Computed values

In-Zn-O in the amorphous phase (In:Zn at. ratio 5:1), O atom (of a hydroxyl; neighbours In at 2.23 Å (which has 5 O), In at 2.23 Å (5 O), In at 2.27 Å (6 O); H at 0.988 Å; 0.99 Å from the defect) at interstitial H (charge +1; as a hydroxyl; nearest metals In at 2.6 Å, In at 2.8 Å, In at 2.9 Å, In at 2.9 Å and In at 3.1 Å) by HSE06 on r²SCAN geometries (remark: such values missed their lab check; a learned potential made the glass) => nuclear quadrupole coupling constant C_Q of ¹⁷O -5.34 MHz, EFG tensor asymmetry 0.17
orthorhombic antimony selenide, silver-on-antimony substitution, Wyckoff 4c, CN = 6 (Se), d_avg = 2.95 Å by r²SCAN+rVV10 => nearest-neighbour Ag–Se distance, charge state +1 2.66 angstrom, Δr(Ag) from the lattice site, q = +1 0.47 angstrom, nearest-neighbour Ag–Se distance, charge state 0 2.68 angstrom, Δr(Ag) from the lattice site, q = 0 0.97 angstrom, nearest-neighbour Ag–Se distance, charge state -1 2.64 angstrom, Δr(Ag) from the lattice site, q = -1 0.67 angstrom
SnSSe (S-Sn-Se from the bottom) on PtSe2 at an upper-layer sliding of 1/6 of the long cell diagonal from AbC CaB stacking, strain-matched to a common lattice, stacking letters run upward with anion sites capitalized, AbC AbC falls at 1/3 by r²SCAN+rVV10 (remark: not checked against measurements) => relative stacking energy (AbC AbC taken as zero) 60.97 meV per unit cell, interlayer spacing d (between the facing atomic planes) 3.488 angstrom, electrostatic potential jump from the vacuum below to the vacuum above 347.6 mV
reaction HfF4(g) + 4 SiH2Cl2(g) → HfSi2(s) + 2 SiF2(g) + 8 HCl(g) by r²SCAN+rVV10//rev-vdW-DF2 (remark: this method missed its lab check, putting depositions too far uphill) => electronic contribution to the reaction energy 9.42 eV, ΔG at 200 °C with each gas at 1 bar 6.18 eV, ΔG at 300 °C with each gas at 1 bar 5.55 eV, ΔG at 400 °C with each gas at 1 bar 4.92 eV
polar Pca2₁ phase of ZrO2 with 6.25 cat.% Sr and 12.5 cat.% Ta, zero stress, one Zr26Ta4Sr2O64 SQS supercell, coherent switching path through the t-phase by LDA (remark: the same calculation in r2SCAN+rVV10 missed its lab check; probably an upper bound; the tetragonal structure is distorted; real films switch at far lower fields) => intrinsic coercive field from the maximum slope of the switching path, forward 8.8 MV/cm, E_c (intrinsic, max. path slope, backward) 10.1 MV/cm
transfer of a (CH3)3CN ligand from adsorbed Mo((CH3)3CN)2(N(CH3)2)2 to the Mo(321) surface, giving Mo((CH3)3CN)(N(CH3)2)2* + (CH3)3CN*, with 7.8 H atoms per nm² already adsorbed, surface cell area 1.67 nm² by rev-vdW-DF2 => breaking Mo-N bond distance at the TS 2.80 angstrom, transition-state imaginary-mode wavenumber with immobile slab atoms, sign dropped 45 cm-1, Bader charge on the adsorbate in the transition state (net) -1.42 e, change in forward activation energy on including zero-point energy -0.02 eV
amorphous In-Ga oxide (In:Ga = 1:2), O atom (bonded to 1 In and 2 Ga; 1.72 Å from the defect) at interstitial H (charge -1; as a hydroxyl; nearest metals Ga at 2.5 Å, In at 2.6 Å, Ga at 2.8 Å, In at 2.9 Å and Ga at 2.9 Å) by r2SCAN (remark: not checked against measurements; a learned potential made the glass; metals trap two of the electrons, and in HSE06 such forms are almost never as stable as charge +1; includes a lasting rearrangement of the glass; without the cell's charged background, about 0.2 eV higher per unit of positive charge; with the core hole its sign may differ) => initial-state ΔBE(O 1s) vs. the O mean in the defect-free film 0.62 eV, ΔE_B(O 1s, initial state) with respect to the same site in the defect-free cell 0.69 eV
surface reaction SiH2Cl2(ad) → SiHCl2(ad) + H(ad) on the Si termination of C54-TiSi2(111) in the presence of 5.9 preadsorbed I atoms per nm², surface cell area 1.36 nm² by optB88-vdW//rev-vdW-DF2 (remark: the same calculation in rev-vdW-DF2 missed its lab check on clean surfaces' barriers; the surface itself rearranges; an adsorbed state may be short-lived; the layer has a lower arrangement that the search missed; counts from the reactant's rearranged layer; the top may be too high, as its layer is in a higher form than the reactant's) => E_a of the reverse step, with the products adsorbed apart as the reference 0.87 eV
α-cristobalite SiO2(101) with 4.9 single silanols per nm², band of the Si-O stretch of OH bonded to Mg and Si (one mode per cell) at the reacting site after the step Mg-O-H* + Hf(NMe2)4 → Mg-O-Hf(NMe2)3* + HNMe2 (earlier: MgCp2 binds at O-H and loses Cp as CpH, then H2O replaces the grafted group's Cp with OH, releasing CpH), 1.6 nm² cell by PBEsol (remark: such values missed their lab check in r2SCAN+rVV10; the product may have lower forms) => harmonic vibrational frequency 825 cm-1
In substituting for Al at the (211) twin boundary in θ-CuAl2, A = 0.74 nm² per solute by PBEsol (remark: not checked against measurements) => Rice-Wang change in work of separation per solute atom, solute left in its as-cleaved position (negative if embrittling) -0.25 eV
bare Ta(110), surface Ta atom (bonded to H and 10 Ta, and to Si of the adsorbate; level with the adsorbate-free surface's top heavy atom; one of 2 alike) beside the adsorbed product of the step SiH3* → SiH2* + H* (earlier: SiH4 dissociates at its bond to H), coverage 0.81 per nm² by RPBE ΔSCF on r²SCAN+rVV10 geometries (remark: its lab check passed, but had no case like this; the product may have lower forms) => BE(Ta 4f7/2) relative to the Fermi edge with single-line experimental calibration 21.79 eV, XPS chemical shift of Ta 4f7/2 from the substrate component 0.22 eV
Ge4SeS3 (P-1), rhodium-on-germanium substitution, ordered alloy, Wyckoff site 2i with 2 S and 1 Se neighbors at an average distance of 2.48 Å, chemical potentials of the pure elements by HSE06 (remark: a hybrid suits this metal reservoir poorly; not checked against measurements) => defect formation energy at the valence band maximum (q = -2) 1.95 eV
wurtzite AlN co-doped with Ca (16.7% of cation sites) and Zr (16.7% of cation sites), film orientation (0001), biaxial strain +3%, one Al32Ca8Zr8N48 SQS, switching path: uniform, via layered hexagonal by r2SCAN (remark: not checked against measurements) => ferroelectric switching energy barrier 161.7 meV per formula unit, total energy change on polarization reversal with the dopant configuration frozen -16.7 meV per formula unit, P_s = ΔP/2 along the c axis 94.5 μC/cm2
fcc gold, diffusion of the Sn_{Au}-V_{Au} complex, path: the lowest for long-range travel by PBEsol (remark: a rival form or path lies close; this method missed its lab check) => lowest eigenvalue of the saddle-point elastic dipole tensor relative to the orientation-averaged ground state (positive for lattice expansion) 0.8 eV, intermediate principal value of the saddle-point elastic dipole tensor relative to the orientation-averaged ground state (positive = expansive) 1.8 eV, maximum eigenvalue of the elastic dipole difference P_saddle − ⟨P_gs⟩, with ⟨ ⟩ the average over orientations (positive = expansive) 6.4 eV
slab model of the orthorhombic Pca21 HfO2 (011) surface (free-standing, 6 cation layers), polar axis [001], coverage of 3 H2O per 37 Å² on each face, with 1 H⁺ per 37 Å² shifted from the positive face to the negative face by r²SCAN on r²SCAN+rVV10 geometries (remark: not checked against measurements; the bare film is only metastable) => total adsorption energy E_ads of H2O per cell, referenced to the clean film (negative = exothermic) -9.834 eV
a bilayer of α-In2Se3-type In2Te3 (fourfold side down) in AbBcA BcCaB stacking, sites lettered from the bottom, anions in capitals by r²SCAN+rVV10 (remark: not checked against measurements; rough, as the gap is nearly or fully closed; a layer's own planes slip at some shifts, so it may keep its form only by symmetry) => VBM vs. upper vacuum level (at 0.29 of Γ→M) -5.792 eV, layer 1 character of the valence-band maximum (bottom layer = 1) 0.00 %, layer 2 character of the valence-band maximum (bottom layer = 1) 100 %, CB edge position (M point) vs. top vacuum level -5.646 eV, fraction of the CBM probability density in layer 1 from the bottom 94 %, fraction of the CBM probability density in layer 2 from the bottom 6 %